Computed values

Crystal	Symmetry	Case	Method	Remark	net magnetic moment μ [μB/atom]
orthorhombic Cs2IrOCl5	Cmcm, No. 63	-	DFT (LDA)	-	0.22
tetragonal WFePt2	P4/mmm, No. 123	-	hybrid DFT (HSE06)	-	0.89
tetragonal Cr3Al4	I4/mmm, No. 139	(100) slab, 6.0 Å film	AM05	doubtful: the cells may be in different spin or electronic states, so their differences needn't come from the stated change	0.39
trigonal CsYMnBr6	P312, No. 149	(11-20) slab, 14.0 Å film	DFT-PBEsol	-	0.56
tetragonal Co4CuAl5	P4/mmm, No. 123	(101) slab, 11.1 Å film	hybrid DFT (HSE06)	-	0.36
tetragonal CaCo4As2	P42/mnm, No. 136	(001) slab, 9.0 Å film	DFT-PBEsol	-	0.50
orthorhombic LuFeO3	-	(100) slab, 5.5 Å film	HSE12s	-	1.00
tetragonal SrCaCu2Cl8	I422, No. 97	-	DFT-PBEsol	-	0.15